Within HSE, a substitutional Ti impurity at the Hf site adjacent to a substitutional In impurity at the Hf site in monoclinic HfO<sub>2</sub> (lowest-energy configuration for each charge state) (remark: the pair may not be bound; not checked against measurements) is found to have a relaxation volume in charge state -3 with the Fermi level at the valence band maximum of 8.1 Å^3 and a relaxation volume of the defect with charge -3, electron chemical potential at the CBM of 8.0 Å^3.

Within r²SCAN, a Cu vacancy defect adjacent to an O interstitial in AlCu<sub>3</sub> [Pmmn] (vacancy at the Cu 2b Wyckoff site, a axis shorter than b axis) is found to have an Ω<sub>rel</sub> (supercell size: 192 sites) of 4.0 Å^3, a distance from the point-defect atom to the closest aluminum atom of 1.81 Å, a separation between the O defect and the vacancy center of 1.60 Å and a net atomic charge of the O defect atom from Bader analysis of -1.58 e.

A H interstitial adjacent to a substitutional Al impurity at the Si site in O<sub>4</sub>SiZr [I4<sub>1</sub>/amd] (lowest-energy configuration for each charge state) was studied in HSE (remark: the pair may not be bound; not checked against measurements), where its relaxation volume in charge state -2 with the Fermi level at the valence band maximum equals 9.0 Å^3, its relaxation volume of the defect with charge -2, electron chemical potential at the CBM equals 0.2 Å^3, its formation energy shift per percent of tensile biaxial (001) strain, q = -2, at E<sub>F</sub> = E<sub>V</sub> equals -28 meV/%, its dE_f/dε for uniaxial stress ∥ [100] (ε > 0 in tension, q = -2, E<sub>F</sub> = E<sub>VBM</sub>, min. over orientations) equals -25 meV/% and its upper limit over orientations of the formation energy vs. tensile strain slope, uniaxial stress along [100], charge -2, Fermi energy at the valence band edge equals -2 meV/%.

Within r²SCAN, N at a vacancy trap on the Ta sublattice of CTa<sub>2</sub> [P-3m1] (N environment: 5 Ta + 1 C, off-lattice host C) (remark: rough, from a coarse k-mesh) is found to have an Ω<sub>rel</sub> of -0.6 Å^3.